{"compound": "beta-Si3N4", "system": "Ge_{Si}-P_{Si} associate", "method": "HSE", "remark": "Ge_Si–P_Si(-3) has rearranged away from the named sites; some electrons of Ge_Si–P_Si(-3) may be the host's own", "binding energy (positive if they attract) (Ge_Si(-2) + P_Si(-1) → Ge_Si–P_Si(-3)) [eV]": -0.39}